DFT results

TiSiO4 (P21, no. 4)
functional: DFT (PBEsol)
remark: doubtful: it relaxed to a cell whose proportions differ from the given one's by over 8%
theoretical band gap: 4.10 eV

Al5P3As2 (R3m, no. 160)
functional: GFN1-xTB (tight binding)
elastic constant C44: 28.63 GPa

GeSn2N4 (I-42d, no. 122)
functional: PBE0@PBE
theoretical band gap: 2.02 eV

Pb2HfTiO6 (P4/mmm, no. 123)
functional: DFT (PBEsol)
energy of formation: -2.50 eV per atom

Fe2Co3Ni3 (P-4m2)
functional: PET-OMat-S (machine-learned potential)
bulk modulus: 175 GPa

GeSi5 (C2/m)
functional: DFT (LDA)
theoretical smallest direct gap: 0.490 eV

Zn2GaIn3O8 (R-3m, no. 166), under biaxial strain of +1.2% in the (0001) plane
functional: DFT (r2SCAN)
energy relative to the unstrained cell: 3.026 meV/atom
mean in-plane stress, positive in tension: 3.421 GPa

orthorhombic tridymite (SiO2) (C2221), +3.38% shear strain between [001] and [010]
functional: non-SCC DFTB (tight binding)
energy relative to the unstrained cell: 1.599 meV/atom
shear stress: 1.072 GPa